Within r2SCAN, a (001)-oriented tetragonal Ni8Sb surface (space group I4/mmm, #139) (5.4 Å thick film) is found to have a largest local spin magnetic moment μ_spin of 0.693 μ_B.

Antimony incorporated on the calcium sublattice in orthorhombic CaV2O5 (space group Pmmn, #59) (1 of 4 replaced) was studied in HSE06 (remark: doubtful), where its largest local spin magnetic moment μ_spin equals 1.233 μ_B.

Within rev-vdW-DF2, monoclinic RhSeSO8 (space group Cm, #8) is found to have a largest local spin magnetic moment μ_spin of 0.515 μ_B and a mixing energy relative to RhS2O8 and RhSe2O8 in the C2/m structure of 1.985 meV/atom.

Within PBEsol, arsenic incorporated on the tin sublattice in rhombohedral Ca4ZnSn2 (space group R-3m, #166) (1 of 8 replaced) is found to have a largest local spin magnetic moment μ_spin of 0.032 μ_B.

The (11-20) surface of hexagonal Gd2O3 (space group P-3m1) (7.4 Å film) was studied in HISS, where its largest local spin magnetic moment μ_spin equals 6.904 μ_B.

Within r2SCAN, a (110)-oriented tetragonal MnGe4Se5 surface (space group I4, #79) (12.3 Å thick film) is found to have a largest local spin magnetic moment μ_spin of 4.373 μ_B.

Within r2SCAN+rVV10, a (100)-oriented monoclinic TlCuBiCl6 surface (space group C2, #5) (13.8 Å thick film) is found to have a largest local spin magnetic moment μ_spin of 0.584 μ_B.

monoclinic Li2MnI5 (space group Cm, #8) was studied in r2SCAN, where its largest local spin magnetic moment μ_spin equals 4.081 μ_B.